Relaxed structures from a DFT study of Mg at the coincidence interface of Mo(110) with bcc Ta(110)

They can include metastable forms and reference structures, such as a clean host or a free molecule. Learned potentials proposed many of the starting structures, and made any amorphous part.

A periodic cell (MgMo54Ta32), relaxed in r2SCAN with the first 17 atoms held:
87
Lattice="8.1857 0 0 -2.7286 7.7175 0 -0.6268 1.2572 22.9193" pbc="T T T"
Ta 3.364 1.287 19.558
Ta 6.138 2.074 19.581
Ta 0.764 3.126 19.567
Ta 3.575 4.18 19.581
Ta -1.836 4.964 19.558
Ta 0.819 6.128 19.581
Ta 3.491 6.987 19.611
Ta -2.021 7.843 19.581
Mo 5.173 5.881 21.932
Mo 1.683 8.348 21.932
Mo 3.439 3.192 22.01
Mo 6.141 3.328 22.01
Mo -0.281 5.822 22.01
Mo 2.494 5.797 21.977
Mo -1.053 8.415 22.01
Mo 4.36 8.436 21.977
Mo 0.693 3.268 22.154
Mo 0.422 0.719 1.312
Mo 3.186 0.694 1.298
Mo 5.894 0.718 1.31
Mo -0.532 3.324 1.303
Mo 2.237 3.293 1.308
Mo 4.954 3.298 1.318
Mo -1.409 5.874 1.305
Mo 1.335 5.856 1.313
Mo 4.061 5.864 1.288
Mo 1.327 2.013 3.513
Mo 4.062 2.013 3.515
Mo 6.795 2.004 3.517
Mo 0.425 4.584 3.53
Mo 3.146 4.587 3.524
Mo 5.873 4.588 3.525
Mo 2.25 7.148 3.516
Mo -0.487 7.153 3.519
Mo 4.969 7.156 3.538
Mo 0.424 0.72 5.747
Mo 3.138 0.703 5.711
Mo -0.489 3.306 5.747
Mo 4.989 3.321 5.71
Mo 1.329 5.871 5.746
Mo 4.068 5.873 5.746
Mo 5.868 0.735 5.779
Mo 2.256 3.291 5.78
Mo -1.394 5.872 5.76
Mo 1.292 2.015 7.974
Mg 4.067 2.018 7.973
Mo 6.844 2.014 7.981
Mo 0.421 4.595 7.987
Mo 3.136 4.633 7.983
Mo 5.875 4.578 7.987
Mo 2.26 7.119 7.974
Mo -0.468 7.181 7.968
Mo 4.982 7.158 7.988
Mo 0.445 0.706 10.199
Mo 3.14 0.707 10.222
Mo 5.863 0.741 10.175
Mo -0.47 3.294 10.197
Mo 2.26 3.285 10.176
Mo 4.991 3.324 10.239
Mo -1.396 5.867 10.189
Mo 1.307 5.884 10.202
Mo 4.05 5.882 10.196
Ta 1.433 2.005 12.55
Ta 6.91 1.962 12.486
Ta 4.133 2.114 12.49
Mo 5.813 4.493 12.45
Ta 0.309 4.569 12.499
Ta 3.065 4.683 12.49
Ta 5.001 7.047 12.485
Ta 2.206 7.251 12.547
Ta -0.493 7.139 12.596
Ta -1.854 5.184 14.946
Ta 3.397 1.081 14.985
Ta 6.059 2.166 15.041
Ta 0.697 3.159 15.032
Ta 3.574 3.959 15.046
Ta 0.912 5.977 14.977
Ta 3.56 6.921 15.017
Ta -2.059 8.049 14.976
Ta 7.547 1.19 17.29
Ta 2.088 2.154 17.297
Ta 4.856 3.109 17.275
Ta -0.583 4.088 17.27
Ta 2.161 5.05 17.296
Ta 4.887 6.014 17.27
Ta -0.6 6.977 17.279
Ta 2.11 7.922 17.285

A periodic cell (MgMo54Ta32), relaxed in r2SCAN with the first 17 atoms held:
87
Lattice="8.1857 0 0 -2.7286 7.7175 0 -0.6268 1.2572 22.9193" pbc="T T T"
Ta 3.364 1.287 19.558
Ta 6.138 2.074 19.581
Ta 0.764 3.126 19.567
Ta 3.575 4.18 19.581
Ta -1.836 4.964 19.558
Ta 0.819 6.128 19.581
Ta 3.491 6.987 19.611
Ta -2.021 7.843 19.581
Mo 5.173 5.881 21.932
Mo 1.683 8.348 21.932
Mo 3.439 3.192 22.01
Mo 6.141 3.328 22.01
Mo -0.281 5.822 22.01
Mo 2.494 5.797 21.977
Mo -1.053 8.415 22.01
Mo 4.36 8.436 21.977
Mo 0.693 3.268 22.154
Mo 0.417 0.712 1.312
Mo 3.183 0.686 1.29
Mo 5.887 0.714 1.309
Mo -0.531 3.315 1.302
Mo 2.238 3.285 1.308
Mo 4.954 3.294 1.318
Mo 1.332 5.849 1.312
Mo -1.413 5.868 1.312
Mo 4.054 5.861 1.288
Mo 1.326 1.998 3.527
Mo 4.055 1.998 3.52
Mo 6.787 1.992 3.518
Mo 0.423 4.57 3.515
Mo 3.139 4.574 3.523
Mo 5.865 4.573 3.519
Mo -0.495 7.141 3.518
Mo 2.239 7.14 3.532
Mo 4.958 7.147 3.522
Mo 0.419 0.71 5.746
Mo 5.865 0.708 5.746
Mo 2.233 3.277 5.747
Mo 4.946 3.259 5.711
Mo -1.387 5.877 5.711
Mo 1.324 5.862 5.745
Mo 3.144 0.709 5.761
Mo -0.51 3.292 5.777
Mo 4.064 5.846 5.777
Mo 6.798 1.944 7.98
Mo 1.327 1.989 7.984
Mo 4.057 2.002 7.98
Mo 0.455 4.569 7.977
Mo 3.087 4.564 7.98
Mg 5.865 4.56 7.972
Mo -0.505 7.124 7.967
Mo 2.227 7.141 7.984
Mo 4.949 7.179 7.978
Mo 0.433 0.686 10.199
Mo 3.14 0.704 10.192
Mo 5.873 0.699 10.203
Mo -0.51 3.286 10.166
Mo 2.221 3.279 10.203
Mo 4.95 3.269 10.243
Mo 4.06 5.839 10.166
Mo -1.394 5.866 10.219
Mo 1.295 5.864 10.2
Ta 6.895 1.915 12.488
Ta 1.404 1.982 12.53
Ta 4.111 2.078 12.492
Mo 5.785 4.446 12.453
Ta 0.269 4.542 12.516
Ta 3.03 4.65 12.491
Ta 4.992 6.996 12.504
Ta 2.196 7.213 12.526
Ta -0.503 7.123 12.593
Ta -1.844 5.2 14.94
Ta 3.404 1.09 14.986
Ta 6.073 2.202 15.04
Ta 0.726 3.166 15.034
Ta 3.599 3.984 15.043
Ta 0.917 5.982 14.976
Ta 3.555 6.952 15.02
Ta -2.055 8.058 14.975
Ta 7.551 1.199 17.29
Ta 2.094 2.161 17.296
Ta 4.863 3.121 17.271
Ta -0.573 4.097 17.272
Ta 2.168 5.058 17.297
Ta 4.893 6.027 17.272
Ta -0.593 6.982 17.277
Ta 2.116 7.932 17.283

A periodic cell (MgMo54Ta32), relaxed in r2SCAN with the first 17 atoms held:
87
Lattice="8.1857 0 0 -2.7286 7.7175 0 -0.6268 1.2572 22.9193" pbc="T T T"
Ta 3.364 1.287 19.558
Ta 6.138 2.074 19.581
Ta 0.764 3.126 19.567
Ta 3.575 4.18 19.581
Ta -1.836 4.964 19.558
Ta 0.819 6.128 19.581
Ta 3.491 6.987 19.611
Ta -2.021 7.843 19.581
Mo 5.173 5.881 21.932
Mo 1.683 8.348 21.932
Mo 3.439 3.192 22.01
Mo 6.141 3.328 22.01
Mo -0.281 5.822 22.01
Mo 2.494 5.797 21.977
Mo -1.053 8.415 22.01
Mo 4.36 8.436 21.977
Mo 0.693 3.268 22.154
Mo 0.412 0.714 1.311
Mo 3.179 0.684 1.3
Mo 5.883 0.713 1.31
Mo -0.538 3.317 1.304
Mo 2.236 3.282 1.31
Mo 4.952 3.292 1.31
Mo 1.334 5.845 1.312
Mo -1.414 5.87 1.314
Mo 4.057 5.857 1.289
Mo 1.317 1.999 3.515
Mo 4.051 1.997 3.521
Mo 6.779 1.99 3.534
Mo 0.419 4.564 3.516
Mo 3.139 4.568 3.538
Mo 5.862 4.569 3.527
Mo -0.5 7.137 3.514
Mo 2.24 7.134 3.518
Mo 4.953 7.143 3.525
Mo 3.156 0.727 5.71
Mo 5.862 0.71 5.75
Mo -0.511 3.278 5.75
Mo 2.234 3.276 5.749
Mo -1.427 5.823 5.709
Mo 4.049 5.842 5.749
Mo 0.419 0.694 5.782
Mo 4.956 3.275 5.76
Mo 1.307 5.858 5.78
Mo 1.298 2.027 7.977
Mo 4.028 1.964 7.984
Mo 6.767 1.988 7.993
Mo 0.421 4.515 7.978
Mo 3.138 4.551 7.994
Mo 5.876 4.577 7.992
Mg -0.501 7.133 7.962
Mo 2.272 7.129 7.976
Mo 4.909 7.13 7.979
Mo 0.449 0.664 10.174
Mo 3.146 0.713 10.219
Mo 5.869 0.695 10.206
Mo -0.494 3.264 10.199
Mo 2.22 3.273 10.207
Mo 4.958 3.278 10.22
Mo -1.426 5.822 10.216
Mo 4.031 5.849 10.199
Mo 1.268 5.871 10.176
Ta 6.894 1.917 12.48
Ta 1.414 1.977 12.544
Ta 4.117 2.086 12.494
Ta 0.274 4.54 12.516
Mo 5.787 4.452 12.458
Ta 3.033 4.651 12.482
Ta 4.989 7.001 12.503
Ta 2.187 7.221 12.54
Ta -0.508 7.115 12.584
Ta -1.853 5.189 14.941
Ta 3.401 1.089 14.986
Ta 6.075 2.193 15.04
Ta 0.722 3.157 15.038
Ta 3.586 3.983 15.044
Ta 0.908 5.978 14.973
Ta 3.548 6.948 15.023
Ta -2.058 8.049 14.97
Ta 7.549 1.197 17.29
Ta 2.092 2.158 17.296
Ta 4.86 3.119 17.271
Ta -0.577 4.093 17.271
Ta 2.165 5.054 17.297
Ta 4.888 6.025 17.271
Ta -0.596 6.98 17.278
Ta 2.113 7.93 17.284

A periodic cell (MgMo54Ta32), relaxed in r2SCAN with the first 17 atoms held:
87
Lattice="8.1857 0 0 -2.7286 7.7175 0 -0.6268 1.2572 22.9193" pbc="T T T"
Ta 3.364 1.287 19.558
Ta 6.138 2.074 19.581
Ta 0.764 3.126 19.567
Ta 3.575 4.18 19.581
Ta -1.836 4.964 19.558
Ta 0.819 6.128 19.581
Ta 3.491 6.987 19.611
Ta -2.021 7.843 19.581
Mo 5.173 5.881 21.932
Mo 1.683 8.348 21.932
Mo 3.439 3.192 22.01
Mo 6.141 3.328 22.01
Mo -0.281 5.822 22.01
Mo 2.494 5.797 21.977
Mo -1.053 8.415 22.01
Mo 4.36 8.436 21.977
Mo 0.693 3.268 22.154
Mo 0.414 0.721 1.311
Mo 3.185 0.69 1.299
Mo 5.888 0.718 1.301
Mo -0.532 3.323 1.302
Mo 2.237 3.289 1.308
Mo 4.956 3.297 1.317
Mo -1.413 5.876 1.313
Mo 1.335 5.851 1.312
Mo 4.054 5.866 1.288
Mo 1.334 2.002 3.514
Mo 4.056 2.011 3.529
Mo 6.784 2.005 3.523
Mo 0.419 4.582 3.516
Mo 3.151 4.576 3.523
Mo 5.863 4.585 3.519
Mo 2.241 7.149 3.524
Mo -0.5 7.154 3.511
Mo 4.965 7.152 3.538
Mo 0.41 0.722 5.748
Mo -0.511 3.272 5.708
Mo 4.968 3.288 5.746
Mo 1.344 5.892 5.708
Mo 4.053 5.875 5.746
Mo 3.154 0.722 5.751
Mo 5.873 0.722 5.759
Mo 2.223 3.303 5.777
Mo -1.389 5.861 5.779
Mo 1.345 1.965 7.976
Mo 4.058 2.002 7.984
Mo 6.793 2.023 7.989
Mg 0.416 4.581 7.965
Mo 3.195 4.579 7.98
Mo 5.826 4.588 7.979
Mo 2.227 7.139 7.979
Mo -0.505 7.199 7.965
Mo 4.964 7.159 7.988
Mo 0.436 0.708 10.199
Mo 3.154 0.724 10.2
Mo 5.881 0.722 10.2
Mo -0.491 3.274 10.222
Mo 2.204 3.32 10.176
Mo 4.973 3.307 10.216
Mo -1.374 5.849 10.165
Mo 1.317 5.898 10.221
Mo 4.041 5.882 10.196
Mo 5.793 4.488 12.444
Ta 1.423 2.002 12.546
Ta 6.9 1.959 12.501
Ta 4.119 2.11 12.472
Ta 0.284 4.564 12.516
Ta 3.046 4.68 12.493
Ta 5.002 7.037 12.483
Ta -0.494 7.139 12.583
Ta 2.206 7.249 12.556
Ta -1.85 5.185 14.938
Ta 3.404 1.09 14.982
Ta 6.068 2.173 15.047
Ta 0.714 3.16 15.036
Ta 3.585 3.965 15.045
Ta 0.914 5.986 14.976
Ta 3.568 6.925 15.02
Ta -2.049 8.05 14.973
Ta 7.552 1.191 17.292
Ta 2.092 2.155 17.296
Ta 4.859 3.113 17.273
Ta -0.578 4.09 17.27
Ta 2.166 5.053 17.297
Ta 4.893 6.019 17.27
Ta -0.594 6.979 17.278
Ta 2.113 7.925 17.284

A periodic cell (MgMo54Ta32), relaxed in r2SCAN with the first 17 atoms held:
87
Lattice="8.1857 0 0 -2.7286 7.7175 0 -0.6268 1.2572 22.9193" pbc="T T T"
Ta 3.364 1.287 19.558
Ta 6.138 2.074 19.581
Ta 0.764 3.126 19.567
Ta 3.575 4.18 19.581
Ta -1.836 4.964 19.558
Ta 0.819 6.128 19.581
Ta 3.491 6.987 19.611
Ta -2.021 7.843 19.581
Mo 5.173 5.881 21.932
Mo 1.683 8.348 21.932
Mo 3.439 3.192 22.01
Mo 6.141 3.328 22.01
Mo -0.281 5.822 22.01
Mo 2.494 5.797 21.977
Mo -1.053 8.415 22.01
Mo 4.36 8.436 21.977
Mo 0.693 3.268 22.154
Mo 0.422 0.719 1.31
Mo 3.189 0.692 1.3
Mo 5.894 0.72 1.31
Mo -0.529 3.322 1.301
Mo 2.237 3.293 1.308
Mo 4.956 3.302 1.318
Mo -1.405 5.874 1.314
Mo 1.339 5.855 1.304
Mo 4.059 5.867 1.288
Mo 1.34 2.003 3.515
Mo 4.058 2.013 3.514
Mo 6.791 2.005 3.517
Mo 0.425 4.583 3.521
Mo 3.153 4.578 3.538
Mo 5.87 4.586 3.518
Mo 2.248 7.147 3.523
Mo 4.976 7.148 3.523
Mo -0.488 7.151 3.526
Mo 3.158 0.713 5.75
Mo 5.867 0.7 5.712
Mo -0.469 3.318 5.712
Mo 2.244 3.301 5.747
Mo -1.385 5.868 5.748
Mo 4.059 5.868 5.745
Mo 0.413 0.732 5.777
Mo 4.987 3.283 5.777
Mo 1.338 5.866 5.757
Mo 1.388 2.005 7.975
Mo 4.016 2.004 7.972
Mg 6.796 2.008 7.972
Mo 0.418 4.569 7.983
Mo 3.151 4.582 7.991
Mo 5.869 4.628 7.979
Mo 4.998 7.108 7.978
Mo -0.474 7.152 7.972
Mo 2.259 7.167 7.979
Mo 0.425 0.72 10.173
Mo 3.162 0.716 10.198
Mo 5.884 0.695 10.226
Mo -0.444 3.302 10.22
Mo 2.243 3.297 10.202
Mo 5.011 3.281 10.188
Mo -1.387 5.86 10.196
Mo 1.315 5.877 10.194
Mo 4.055 5.873 10.195
Mo 5.816 4.473 12.448
Ta 6.916 1.939 12.497
Ta 4.136 2.093 12.479
Ta 0.309 4.562 12.517
Ta 3.074 4.661 12.467
Ta 5.009 7.021 12.499
Ta 1.436 1.998 12.55
Ta -0.491 7.139 12.57
Ta 2.209 7.228 12.55
Ta -1.855 5.193 14.939
Ta 3.392 1.089 14.984
Ta 6.051 2.183 15.041
Ta 0.693 3.157 15.04
Ta 3.571 3.972 15.036
Ta 0.91 5.982 14.975
Ta 3.558 6.937 15.027
Ta -2.058 8.052 14.974
Ta 7.546 1.196 17.29
Ta 2.088 2.157 17.298
Ta 4.853 3.115 17.272
Ta -0.583 4.092 17.273
Ta 2.162 5.053 17.296
Ta 4.886 6.02 17.272
Ta -0.599 6.979 17.278
Ta 2.109 7.928 17.284

A periodic cell (MgMo54Ta32), relaxed in r2SCAN with the first 17 atoms held:
87
Lattice="8.1857 0 0 -2.7286 7.7175 0 -0.6268 1.2572 22.9193" pbc="T T T"
Ta 3.364 1.287 19.558
Ta 6.138 2.074 19.581
Ta 0.764 3.126 19.567
Ta 3.575 4.18 19.581
Ta -1.836 4.964 19.558
Ta 0.819 6.128 19.581
Ta 3.491 6.987 19.611
Ta -2.021 7.843 19.581
Mo 5.173 5.881 21.932
Mo 1.683 8.348 21.932
Mo 3.439 3.192 22.01
Mo 6.141 3.328 22.01
Mo -0.281 5.822 22.01
Mo 2.494 5.797 21.977
Mo -1.053 8.415 22.01
Mo 4.36 8.436 21.977
Mo 0.693 3.268 22.154
Mo 0.417 0.717 1.311
Mo 3.18 0.692 1.299
Mo 5.888 0.717 1.308
Mo -0.529 3.318 1.302
Mo 2.238 3.289 1.301
Mo 4.953 3.298 1.317
Mo -1.409 5.872 1.312
Mo 1.338 5.85 1.31
Mo 4.059 5.864 1.288
Mo 1.329 2.004 3.52
Mo 4.058 2.005 3.529
Mo 6.779 2.005 3.517
Mo 0.419 4.579 3.529
Mo 3.148 4.577 3.527
Mo 5.874 4.574 3.519
Mo -0.488 7.143 3.51
Mo 2.236 7.149 3.518
Mo 4.966 7.149 3.524
Mo 0.435 0.74 5.707
Mo 3.146 0.723 5.75
Mo -0.486 3.289 5.746
Mo 4.96 3.29 5.745
Mo 4.039 5.837 5.707
Mo 1.33 5.855 5.747
Mo 5.885 0.706 5.776
Mo 2.237 3.29 5.759
Mo -1.409 5.872 5.778
Mo 1.317 1.986 7.979
Mo 4.048 2.002 7.983
Mo 6.766 2.045 7.978
Mo 5.896 4.532 7.978
Mo 0.421 4.574 7.986
Mo 3.155 4.585 7.989
Mo -0.444 7.149 7.964
Mo 2.189 7.147 7.974
Mg 4.965 7.146 7.964
Mo 0.453 0.715 10.219
Mo 3.147 0.722 10.199
Mo 5.909 0.692 10.173
Mo -0.474 3.28 10.195
Mo 2.232 3.293 10.2
Mo 4.972 3.3 10.214
Mo -1.426 5.879 10.163
Mo 1.304 5.871 10.2
Mo 4.03 5.853 10.22
Mo 5.81 4.467 12.443
Ta 6.909 1.939 12.487
Ta 4.129 2.094 12.469
Ta 0.292 4.564 12.496
Ta 3.056 4.665 12.505
Ta 4.998 7.016 12.501
Ta 2.202 7.237 12.541
Ta 1.424 2.001 12.558
Ta -0.498 7.135 12.585
Ta -1.854 5.188 14.938
Ta 3.402 1.092 14.983
Ta 6.063 2.184 15.04
Ta 0.704 3.168 15.034
Ta 0.905 5.986 14.973
Ta 3.551 6.939 15.019
Ta -2.053 8.055 14.972
Ta 3.581 3.974 15.051
Ta 7.55 1.196 17.29
Ta 2.092 2.158 17.297
Ta 4.858 3.115 17.273
Ta -0.58 4.093 17.269
Ta 2.161 5.056 17.296
Ta 4.888 6.022 17.269
Ta -0.598 6.982 17.277
Ta 2.111 7.928 17.283

A periodic cell (MgMo54Ta32), relaxed in r2SCAN with the first 17 atoms held:
87
Lattice="8.1857 0 0 -2.7286 7.7175 0 -0.6268 1.2572 22.9193" pbc="T T T"
Ta 3.364 1.287 19.558
Ta 6.138 2.074 19.581
Ta 0.764 3.126 19.567
Ta 3.575 4.18 19.581
Ta -1.836 4.964 19.558
Ta 0.819 6.128 19.581
Ta 3.491 6.987 19.611
Ta -2.021 7.843 19.581
Mo 5.173 5.881 21.932
Mo 1.683 8.348 21.932
Mo 3.439 3.192 22.01
Mo 6.141 3.328 22.01
Mo -0.281 5.822 22.01
Mo 2.494 5.797 21.977
Mo -1.053 8.415 22.01
Mo 4.36 8.436 21.977
Mo 0.693 3.268 22.154
Mo 0.42 0.72 1.311
Mo 3.187 0.689 1.297
Mo 5.893 0.717 1.308
Mo -0.532 3.323 1.3
Mo 2.237 3.288 1.309
Mo 4.953 3.299 1.318
Mo -1.412 5.876 1.313
Mo 1.339 5.85 1.311
Mo 4.058 5.864 1.281
Mo 1.332 2.005 3.516
Mo 4.065 2.005 3.515
Mo 6.783 2.006 3.516
Mo 0.417 4.584 3.514
Mo 3.149 4.579 3.527
Mo 5.872 4.58 3.533
Mo -0.486 7.145 3.511
Mo 2.243 7.149 3.533
Mo 4.968 7.151 3.529
Mo 0.403 0.695 5.709
Mo 5.88 0.711 5.746
Mo 2.257 3.317 5.707
Mo 4.967 3.296 5.745
Mo -1.402 5.865 5.749
Mo 1.339 5.864 5.746
Mo 3.141 0.725 5.781
Mo -0.479 3.286 5.775
Mo 4.061 5.864 5.759
Mg 1.333 2.007 7.964
Mo 4.108 1.999 7.972
Mo 6.74 2.006 7.977
Mo 0.406 4.625 7.976
Mo 3.142 4.56 7.986
Mo 5.876 4.585 7.991
Mo -0.467 7.11 7.965
Mo 2.248 7.146 7.985
Mo 4.985 7.165 7.983
Mo 0.432 0.68 10.22
Mo 3.128 0.734 10.17
Mo 5.888 0.709 10.203
Mo -0.447 3.262 10.166
Mo 2.251 3.305 10.227
Mo 4.975 3.298 10.215
Mo -1.401 5.859 10.197
Mo 1.312 5.871 10.201
Mo 4.047 5.869 10.195
Mo 5.818 4.466 12.428
Ta 6.913 1.933 12.487
Ta 1.433 1.996 12.549
Ta 4.133 2.095 12.479
Ta 0.296 4.557 12.509
Ta 3.058 4.665 12.507
Ta 4.999 7.016 12.511
Ta 2.201 7.233 12.53
Ta -0.496 7.132 12.585
Ta -1.856 5.189 14.937
Ta 3.405 1.092 14.982
Ta 6.066 2.186 15.037
Ta 0.708 3.165 15.034
Ta 0.906 5.985 14.975
Ta 3.55 6.943 15.025
Ta -2.054 8.05 14.974
Ta 3.583 3.973 15.052
Ta 7.548 1.196 17.289
Ta 2.091 2.159 17.295
Ta 4.86 3.115 17.27
Ta -0.579 4.094 17.269
Ta 2.162 5.055 17.298
Ta 4.89 6.021 17.27
Ta -0.597 6.98 17.277
Ta 2.112 7.93 17.283

A periodic cell (MgMo54Ta32), relaxed in r2SCAN with the first 17 atoms held:
87
Lattice="8.1857 0 0 -2.7286 7.7175 0 -0.6268 1.2572 22.9193" pbc="T T T"
Ta 3.364 1.287 19.558
Ta 6.138 2.074 19.581
Ta 0.764 3.126 19.567
Ta 3.575 4.18 19.581
Ta -1.836 4.964 19.558
Ta 0.819 6.128 19.581
Ta 3.491 6.987 19.611
Ta -2.021 7.843 19.581
Mo 5.173 5.881 21.932
Mo 1.683 8.348 21.932
Mo 3.439 3.192 22.01
Mo 6.141 3.328 22.01
Mo -0.281 5.822 22.01
Mo 2.494 5.797 21.977
Mo -1.053 8.415 22.01
Mo 4.36 8.436 21.977
Mo 0.693 3.268 22.154
Mo 0.428 0.735 1.313
Mo 3.195 0.71 1.297
Mo 5.902 0.736 1.31
Mo -0.52 3.338 1.299
Mo 2.248 3.306 1.309
Mo 4.965 3.316 1.315
Mo -1.398 5.891 1.314
Mo 1.349 5.869 1.311
Mo 4.07 5.881 1.284
Mo 1.346 2.033 3.513
Mo 4.076 2.035 3.518
Mo 6.803 2.031 3.523
Mo 0.44 4.608 3.521
Mo 3.165 4.606 3.527
Mo 5.888 4.609 3.523
Mo -0.473 7.176 3.517
Mo 2.261 7.174 3.516
Mo 4.985 7.179 3.53
Mo 3.176 0.759 5.748
Mo 4.082 5.908 5.75
Mo 0.447 0.758 5.753
Mo 5.902 0.763 5.754
Mo -0.462 3.333 5.751
Mo 2.268 3.333 5.755
Mo 4.994 3.333 5.754
Mo -1.373 5.905 5.757
Mo 1.355 5.908 5.752
Mo 1.363 2.057 7.988
Mo 4.088 2.052 7.973
Mo 6.826 2.05 7.972
Mo 0.46 4.627 7.973
Mo 3.173 4.633 7.974
Mo 5.912 4.632 7.966
Mo -0.454 7.205 7.968
Mo 2.273 7.201 7.988
Mo 4.996 7.208 7.974
Mo 4.991 3.33 10.14
Mo -1.343 5.946 10.139
Mo 0.476 0.777 10.195
Mo 3.196 0.792 10.203
Mo 5.922 0.794 10.193
Mo -0.438 3.359 10.202
Mo 2.288 3.363 10.194
Mo 1.36 5.938 10.197
Mo 4.098 5.936 10.203
Mg 5.879 4.597 12.301
Ta 1.511 2.055 12.549
Ta 6.993 2.066 12.511
Ta 4.22 2.237 12.53
Ta 0.418 4.608 12.498
Ta 3.125 4.796 12.52
Ta 4.996 7.173 12.482
Ta 2.224 7.342 12.546
Ta -0.475 7.17 12.565
Ta 3.392 1.077 14.974
Ta 0.641 3.133 15.035
Ta -1.917 5.09 14.979
Ta 0.85 5.979 14.973
Ta 3.555 6.855 15.022
Ta -2.037 7.989 14.973
Ta 6.065 2.07 15.057
Ta 3.489 3.93 15.063
Ta 7.544 1.16 17.286
Ta 2.076 2.137 17.298
Ta 4.846 3.095 17.282
Ta -0.607 4.076 17.271
Ta 2.136 5.036 17.292
Ta 4.889 5.985 17.272
Ta -0.614 6.955 17.283
Ta 2.1 7.909 17.283

A slab (MgMo54Ta32), relaxed in r2SCAN with the first 17 atoms held:
87
Lattice="8.1857 0 0 -2.7286 7.7175 0 0 0 35.09" pbc="T T F"
Ta 0.708 0.125 13.314
Ta 3.364 1.287 13.292
Ta 6.138 2.074 13.314
Ta 0.764 3.126 13.301
Ta 3.575 4.18 13.314
Ta 6.35 4.964 13.292
Ta 0.819 6.128 13.314
Ta 3.491 6.987 13.344
Mo 4.412 0.63 15.666
Mo 1.676 0.697 15.743
Mo 7.089 0.718 15.71
Mo 3.439 3.192 15.743
Mo 6.141 3.328 15.743
Mo -0.281 5.822 15.743
Mo 2.494 5.797 15.71
Mo 5.173 5.881 15.666
Mo 0.693 3.268 15.888
Ta 4.87 0.216 6.508
Ta 7.596 1.196 6.509
Ta 2.14 2.146 6.512
Ta 4.862 3.118 6.508
Ta -0.602 4.088 6.508
Ta 2.13 5.037 6.511
Ta 4.853 6.017 6.506
Ta -0.597 6.977 6.507
Ta 0.762 0.217 8.708
Ta 3.49 1.193 8.712
Ta 6.221 2.144 8.707
Ta 0.769 3.118 8.717
Ta 3.501 4.091 8.711
Ta 6.233 5.042 8.708
Ta 0.776 6.019 8.71
Ta 3.498 6.976 8.706
Ta 4.85 0.234 11.01
Ta 7.581 1.182 11.013
Ta 2.122 2.161 11.03
Ta 4.867 3.119 11.016
Ta -0.585 4.075 11.019
Ta 2.135 5.06 11.022
Ta 4.872 6.006 11.006
Ta -0.598 6.973 11.014
Mo 2.554 1.943 17.948
Mo 3.427 7.114 17.941
Mo -0.212 1.97 17.965
Mo 5.259 1.968 17.961
Mo 1.607 4.542 17.962
Mo 4.323 4.548 17.969
Mo -1.166 4.573 17.954
Mo -2.042 7.127 17.963
Mo 0.704 7.103 17.966
Mo 1.602 0.678 20.174
Mo 4.335 0.679 20.174
Mo 7.06 0.682 20.184
Mo 0.695 3.253 20.17
Mo 3.425 3.257 20.174
Mo 6.151 3.252 20.177
Mo -0.214 5.827 20.175
Mo 2.513 5.827 20.184
Mo 5.236 5.829 20.181
Mo -0.219 1.96 22.412
Mo 2.511 1.963 22.409
Mo 5.237 1.967 22.41
Mo -1.126 4.536 22.409
Mo 1.604 4.539 22.412
Mo 4.332 4.538 22.409
Mo -2.037 7.106 22.41
Mo 0.689 7.11 22.409
Mo 3.418 7.111 22.408
Mo 1.606 0.683 24.642
Mo 7.053 0.687 24.643
Mo 3.414 3.24 24.642
Mo 6.151 3.24 24.641
Mo -0.21 5.82 24.642
Mo 2.497 5.82 24.643
Mo 5.236 5.822 24.646
Mo 4.337 0.669 24.654
Mo 0.682 3.254 24.655
Mo -0.231 1.964 26.787
Mo 2.511 1.958 26.762
Mo 5.245 1.957 26.792
Mo -1.138 4.541 26.819
Mo 1.593 4.542 26.788
Mo 4.313 4.509 26.761
Mo -2.025 7.129 26.762
Mo 0.694 7.097 26.793
Mo 3.421 7.101 26.821
Mg 5.23 5.822 29.024
